When Li on Ga's site next to a vacancy of N in wurtzite GaN (P63mc) (net spin 1 μB at charge 0 and 0 μB at charge -1, in a metastable form at charge -1) is calculated with HISS + one-dimensional multiphonon theory with HSE06 coupling (remark: one charge is never the lowest (negative U); from an extrapolated curve; near or past the s-wave limit, so it only shows fast capture; such values missed their lab check badly, and real capture can be far faster), the direct multiphonon capture cross-section at 300 K (hole capture at charge -1) is 2.7e-15 cm².
We ran rev-vdW-DF2 on a single S-for-Ir substitution 3.5 Å under the terminating Si plane of IrSi(011) (lattice parameters b < a < c) (remark: this method missed its lab check on pure metals; a whole plane shifted sideways, so it may depend on the slab's size) and found that its substitution energy (S taken from gaseous H2S minus H2, Ir returned to solid Ir) is 1.87 eV.
When an O atom (bonded to 1 In, 1 Ga and 1 Zn; 3.07 Å from the defect) at an O vacancy holding two H (charge 0; as two H on metals; the missing O was bonded to 2 In and 2 Zn; nearest metals In at 1.9 Å, In at 2.2 Å, Zn at 2.3 Å, Zn at 2.3 Å and Ga at 3.4 Å) in reduced-density amorphous InGaZnO4 (ρ = 5.24 g cm⁻³) is calculated with LAK on r2SCAN geometries (remark: such values missed their lab check; a learned potential made the glass), the quadrupole coupling C_Q of ¹⁷O is -4.24 MHz.
When the reaction O-H* + IiPr → O* and (IiPr·H)* (IiPr = 1,3-diisopropylimidazol-2-ylidene) on amorphous SiO2 with 4.1 OH per nm² (1.45 nm² cell, gas at 10 Pa) is calculated with transition-state theory on ωB97M-V//r2SCAN+rVV10 (remark: r2SCAN+rVV10 missed its lab check on sticking probabilities; no saddle was found; one patch of a glass that a learned potential made; the reference surface relaxed to a lower form; the slab has a lower form), the log10 of the forward rate per site in s⁻¹, ignoring the reverse reaction (250 °C) is 4.3.
We ran harmonic transition-state theory on optB88-vdW//rev-vdW-DF2 on BH2Cl* → BHCl* + H* on Mo(321) (remark: the same calculation in rev-vdW-DF2 missed its lab check on barriers; further bonds break past the saddle) and found that its log10 of the forward rate constant in s⁻¹ (200 °C) is 10.9, its log10 of the forward rate constant in s⁻¹ (300 °C) is 11.4, its log10 of the forward rate constant in s⁻¹ (400 °C) is 11.8, its log10 of the backward rate constant in s⁻¹ (300 °C, per site at unit coverages) is 7.5 and its log10 of the reaction probability per collision from the gas (300 °C) is 0.0.
When the reaction CHCHCCHCH* → CHCHCCH* + CH* on Co/Si-terminated CoSi2(110) is calculated with rev-vdW-DF2 (remark: not checked against measurements), the reaction energy (each species adsorbed separately) is 0.84 eV.
We ran RPBE on rescaled r2SCAN geometries on the point defect B_i in cubic aluminium (No. 225) (P_B2H6 = P_H2 = 1 bar, solid solution only, compounds not considered) (remark: the same calculation in r2SCAN missed its lab check on heats of solution; beyond the dilute limit, so only a formal value) and found that its log10 of the solubility in B atoms per host atom (800 °C) is -1.4.
We ran r2SCAN on r2SCAN+rVV10 geometries on a surface Al atom (bonded to 6 Ni and 4 Al, and to Cl of the adsorbate; 0.1 Å below the adsorbate-free surface's top heavy atom; one of 3 alike) beside reacted WCl6 (split into Cl4W (on Al and Ni) and 2 × Cl (on Al and Ni)) on bare NiAl(110) (coverage 1.08 per nm²) (remark: other products may be lower) and found that its Bader charge of Al (ground state) is 1.78 e, its Bader charge of Al (with the core hole, counting its charge) is 0.32 e and its range of the initial-state Al 2p3/2 shifts over the like atoms (highest less lowest) is 0.23 eV.